Compound & Symmetry & System & Method & Remark & Result \\
\hline
MgAg₃ & - & (111) slab, ca. 7 Å thick, outermost magnesium exchanged for titanium & PBEsol & - & spin polarisation of the electronic states near the Fermi level 55.41 %; highest spin magnetic moment among all atomic sites 1.314 Bohr magnetons \\
VPtSi & F-43m, no. 216 & substitutional Al impurity at the Si site, x_Al = 25% & LDA & doubtful: the smearing may have much effect on the result & spin polarisation of the electronic states near the Fermi level 50.44 %; M_tot per cell 2.323 Bohr magnetons; highest spin magnetic moment among all atomic sites 0.573 Bohr magnetons \\
(110)-oriented half-Heusler NiMnSb surface & F-43m, no. 216 & 8.2 Å thick film & PBEsol & doubtful: the average over energy may be far from the value at the Fermi level itself, and can even change the other way & spin polarisation of the electronic states near the Fermi level 61.40 % \\
(11-20)-oriented RhCo surface & P-6m2, no. 187 & 7.9 Å thick film & PBEsol & - & spin polarisation of the electronic states near the Fermi level -23.68 %; highest spin magnetic moment among all atomic sites 2.015 Bohr magnetons \\
(110)-oriented L10 CoPt surface & P4/mmm, no. 123 & 7.5 Å thick film & PBEsol & doubtful & spin polarisation of the electronic states near the Fermi level -64.14 % \\
MoVSeTe₃ & P3m1, no. 156 & - & r2SCAN+D3(BJ) & - & spin polarisation of the electronic states near the Fermi level 29.75 %; highest spin magnetic moment among all atomic sites 1.232 Bohr magnetons \\
Ru₂Ir₅Co₅ & P3m1, no. 156 & - & PBEsol & - & spin polarisation of the electronic states near the Fermi level -1.60 %; highest spin magnetic moment among all atomic sites 1.604 Bohr magnetons \\
(111)-oriented Cu3Au-type PtNi₃ surface & - & 6.3 Å thick film & PW91 & - & spin polarisation of the electronic states near the Fermi level -78.72 %; highest spin magnetic moment among all atomic sites 0.835 Bohr magnetons \\
Nb4CrN5 & I4/mmm & (001) surface, 11.0 Å film & PBEsol & not the ground state & spin polarisation of the electronic states near the Fermi level 21.80 % \\
(010)-oriented Fe₃Co surface & Cmmm, no. 65 & 5.9 Å thick film & PBEsol & - & spin polarisation of the electronic states near the Fermi level -47.19 %; highest spin magnetic moment among all atomic sites 2.643 Bohr magnetons \\
MoVS3Te & Pm & sheet, 2 layers & PBE+D3(BJ) & - & spin polarisation of the electronic states near the Fermi level -6.55 %; highest spin magnetic moment among all atomic sites 0.412 Bohr magnetons \\
CoAuCuIn & F-43m, no. 216 & - & r²SCAN & doubtful & spin polarisation of the electronic states near the Fermi level -40.58 %; highest spin magnetic moment among all atomic sites 1.645 Bohr magnetons \\
MoFePt2 & P4/mmm & (110) surface, 7.7 Å film & PBE & doubtful & spin polarisation of the electronic states near the Fermi level -21.15 % \\
NiCu & P-6m2, no. 187 & substitutional Fe impurity at the Ni site (site 3 of 3), x_Fe = 20% & PBE & - & spin polarisation of the electronic states near the Fermi level -46.88 %; highest spin magnetic moment among all atomic sites 2.477 Bohr magnetons \\
CoFe & - & (110) slab, thickness ≈ 10 Å & r²SCAN & doubtful & spin polarisation of the electronic states near the Fermi level -34.96 % \\
G-phase Mn₆Ni₁₆Ge₇ & - & substitutional Pb impurity at the Ge site (site 1 of 2), 1 in every 7 substituted & PBEsol & doubtful: the average over energy may be far from the value at the Fermi level itself, and can even change the other way & spin polarisation of the electronic states near the Fermi level -12.79 % \\